NaLi3Zn2I8 (R-3m) by r2SCAN+rVV10 => ΔEf -1.05 eV per atom